At the ωB97X-D3(BJ) level, an intermediate of the gas-phase ligand exchange Ta(N(CH3)2)5 + Al(CH3)3 → Ta(N(CH3)2)4(CH3) + Al(N(CH3)2)(CH3)2 (singlet, with both the reactant and the product bonds) shows a d(Ta–N) for the bond broken by the reaction of 2.31 Å, a bond order (Mayer) of the Ta–N bond broken on going from reactants to products of 0.49, a d(Al–C) for the bond broken by the reaction of 2.06 Å, a bond order (Mayer) of the Al–C bond broken on going from reactants to products of 0.71, a Ta-C bond distance (bond that forms during the reaction) of 2.58 Å and a Mayer bond order of the Ta–C bond formed in the reaction of 0.50.